{"formula": "GaAlAs2 (gallium aluminum arsenide)", "sg": "P3m1", "xc": "GW (G0W0 from PBE)", "calculated band gap [eV]": 1.31}
{"formula": "Zr-Pd compound ZrPd5", "sg": "F-43m", "xc": "EAM (force field)", "bulk modulus [GPa]": 185}
{"formula": "Al2GaP2As", "sg": "Cm", "case": "(001) biaxial strain, ε = +1%", "xc": "SevenNet-0 (machine-learned potential)", "volume [Å³/atom]": 22.0}
{"formula": "neodymium oxyselenide", "sg": "P-3m1", "case": "+2% biaxial strain in (0001), no Poisson relaxation", "xc": "r2SCAN", "calculated band gap [eV]": 1.01}
{"formula": "MnPdTi2O6 (manganese palladium titanium oxide)", "sg": "R3", "case": "in the MnNiTi2O6 lattice", "xc": "PBE", "magnetic moment [μB/atom]": 0.47}
{"formula": "NbFeP (niobium iron phosphide)", "sg": "F-43m", "xc": "BLYP", "lowest optical phonon at the zone centre (negative if imaginary) [cm⁻¹]": 258.5}
{"formula": "V2SiN2S2", "sg": "P-6m2", "case": "-1.6% biaxial strain in the (0001) plane", "xc": "r²SCAN+rVV10", "energy relative to the unstrained cell [meV/atom]": 10.27, "mean in-plane stress, positive in tension [GPa]": -9.149}
{"formula": "W3TaS8 (tungsten tantalum sulfide)", "sg": "P-6m2", "xc": "PBE+D3(BJ)", "density [g/cm³]": 7.719, "mean distance to the nearest neighbour [Å]": 2.421, "lattice constant a [Å]": 3.191, "lattice constant c [Å]": 24.13, "mean distance from the Ta site to its 6 nearest neighbours [Å]": 2.442}